Simulation summary

## 4H-silicon carbide, vanadium on the silicon site neighboring germanium on the silicon site, 4H polytype, charge 0, spin 1/2, on the hexagonal site of Si and the quasi-cubic site of Si, about Cs symmetry, nucleus: Si with 4 C at 1.86 to 1.90 Å, 3.15 Å from the atom with the most spin, mean of 2 alike
DD-PBE0 on HSE06 geometries results
remark: the isotropic part lacks core polarization
isotropic HFCC of ²⁹Si: -27.5 MHz
b(²⁹Si) (A∥ = a + 2b): -1.72 MHz